Simulation summary

| compound | case | functional | remark | Zn 2p3/2 binding energy (referenced to the vacuum level of the adsorbate-free surface, calibrated to one measured line) [eV] |
|---|---|---|---|---|
| fluorinated wurtzite ZnO(10-10), with 11.9 F per nm² | surface Zn atom (bonded to 3 F and O, and to Cl of the adsorbate; 1.3 Å below the adsorbate-free surface's top heavy atom) beside intact adsorbed MoO2Cl2, coverage 0.75 per nm² | r²SCAN ΔSCF on r²SCAN+rVV10 geometries | its lab check passed, but had no case like this; the surface is metastable, as it has a lower form; partly dissociated, with a bond stretched by over 18%; its calibration, in a metal, may not carry over; at best metastable, as a reacted form is lower; a bond of the surface opens | 1028.27 |